Simulation summary

At the r2SCAN level, Pr2Ti2O5S2 (I4/mmm) shows a bulk modulus of 133 GPa.

At the r2SCAN level, LaCuNb2O7Br (P4/mmm) shows a bulk modulus of 157 GPa.

According to r2SCAN, the Ta-V-Sn compound Ta3V4Sn (P4/mmm) has a bulk modulus of 170 GPa.

According to r2SCAN+rVV10, S (P3_221) has a bulk modulus of 19 GPa. Measurements on S (orthorhombic, Fddd) find a bulk modulus of 7.7 GPa.

According to r2SCAN+rVV10, the Sr-Rh-Ga compound Sr2RhGa (R3m) has a bulk modulus of 30 GPa.

At the r2SCAN level, calcium titanium oxide (CaTi4O9) (P4/n) shows a bulk modulus of 41 GPa.

According to r2SCAN+rVV10, KBaPS4 (Pnma) has a bulk modulus of 21 GPa.

At the r2SCAN level, calcium copper tin oxide (CaCu3Sn4O12) (Im-3) shows a bulk modulus of 201 GPa.

According to r2SCAN, orthorhombic Nd2TiO5 has a bulk modulus of 137 GPa.

According to r2SCAN, the Ca-Zn-Sn compound Ca2Zn6Sn3 (P-62m) has a bulk modulus of 54 GPa.

According to r2SCAN+U, NiMnO(BO3) (Pc) has a bulk modulus of 163 GPa.

At the r2SCAN level, MgGaON (Pca21) shows a bulk modulus of 154 GPa.

At the r2SCAN level, the Zr-Hg compound Zr3Hg (Pm-3n) shows a bulk modulus of 110 GPa.

According to r2SCAN+U, titanium niobium oxide (Ti2NbO6) (P-31m) has a bulk modulus of 240 GPa.

At the r2SCAN level, La4N3F (Cmmm) shows a bulk modulus of 117 GPa.

According to r2SCAN, silver zirconium fluoride (Ag3Zr2F14) (P-1) has a bulk modulus of 37 GPa.